Simulation summary

baddeleyite (O₂Zr), V_O-N_O, defect charge -1, O site with CN = 4, host d(O–Zr) = 2.15–2.27 Å
functional: r2SCAN meta-GGA
remark: such values missed their lab check
initial-state O 1s core-level binding energy shift relative to the pristine crystal for an atom 3.3 Å from the defect center: -0.24 eV
initial-state O 1s core-level binding energy shift relative to the pristine crystal for an atom 3.9 Å from the defect center: -0.09 eV
initial-state O 1s core-level binding energy shift relative to the pristine crystal for an atom 4.0 Å from the defect center: -0.17 eV
initial-state O 1s core-level binding energy shift relative to the pristine crystal for an atom 5.4 Å from the defect center: -0.26 eV

monoclinic ordered Hf₀.₅Zr₀.₅O₂ (Pc, no. 7), Hᵢ-Ga_Hf, polar orthorhombic phase, alternating Hf/Zr (001) layers, charge state 0
functional: r2SCAN meta-GGA
remark: such values missed their lab check
initial-state ΔEB(O 1s) w.r.t. perfect crystal (avg. of 2 atoms at r = 3.0 Å from defect center, lower-valued of 2 site types at this r): 0.01 eV
initial-state ΔEB(O 1s) w.r.t. perfect crystal (one atom at r = 3.0 Å from defect center, higher-valued of 2 site types at this r): 0.07 eV
initial-state O 1s core-level binding energy shift relative to the pristine crystal for an atom 3.6 Å from the defect center: 0.00 eV
initial-state O 1s core-level binding energy shift relative to the pristine crystal for an atom 3.8 Å from the defect center: 0.18 eV
initial-state O 1s core-level binding energy shift relative to the pristine crystal for an atom 5.1 Å from the defect center: 0.14 eV

m-HfO₂, V_O-N_O, defect charge +3, O site with CN = 3, host d(O–Hf) = 2.04–2.14 Å
functional: r2SCAN meta-GGA
remark: such values missed their lab check
initial-state O 1s core-level binding energy shift relative to the pristine crystal for an atom 4.5 Å from the defect center: 0.78 eV
initial-state O 1s core-level binding energy shift relative to the pristine crystal for an atom 4.9 Å from the defect center: 0.87 eV

α-quartz SiO2 (P3221), C on Si's site next to interstitial H, charge +1
functional: r2SCAN meta-GGA
remark: such values missed their lab check
initial-state ΔEB(O 1s) w.r.t. perfect crystal (one atom at r = 3.7 Å from defect center, higher-valued of 2 site types at this r): 1.11 eV
initial-state O 1s core-level binding energy shift relative to the pristine crystal for an atom 3.8 Å from the defect center: 0.74 eV
initial-state Si 2p core-level binding energy shift relative to the pristine crystal for an atom 4.0 Å from the defect center: 0.70 eV
initial-state O 1s core-level binding energy shift relative to the pristine crystal for an atom 4.3 Å from the defect center: 0.84 eV